DFT results

## MoGaOBr$_{4}$ in C2, monoclinic
HSE results
largest spin moment on one atom: 0.523 μB

## BaSrFeTaO$_{6}$ in F$\bar{4}$3m, cubic
PBEsol+U+SOC results
remark: not the ground state
largest spin moment on one atom: 4.378 μB
largest orbital moment on one atom, in size: 0.015 μB